DFT results

LaDyCo4B2C2 (#38), 1 + 1 superlattice
functional: SevenNet-l3i5 (machine-learned potential)
remark: not the ground state
enthalpy of formation: -0.38 eV atom⁻¹

CdRu2P (#63)
functional: LDA
remark: doubtful: it includes the strain energy of another functional's geometry
enthalpy of formation: -0.27 eV atom⁻¹

LaGaTeSe (Pm), 2 + 2 superlattice
functional: vdW-DF-cx
remark: doubtful: it includes the strain energy of another functional's geometry
enthalpy of formation: -1.27 eV atom⁻¹

GeSeS (#7), 1 + 1 superlattice
functional: r2SCAN-L
remark: doubtful: it includes the strain energy of another functional's geometry
enthalpy of formation: -0.33 eV atom⁻¹

Nb2Co3Ge (#194)
functional: r2SCAN
enthalpy of formation: -0.23 eV atom⁻¹

BaAu2Ga2 (#129)
functional: r2SCAN
enthalpy of formation: -0.63 eV atom⁻¹

Sc3Bi2Te (#164)
functional: r2SCAN+SOC
remark: doubtful: it includes the strain energy of another functional's geometry
enthalpy of formation: -0.99 eV atom⁻¹

CrRu3Zn2 (#123)
functional: PBEsol
enthalpy of formation: 0.09 eV atom⁻¹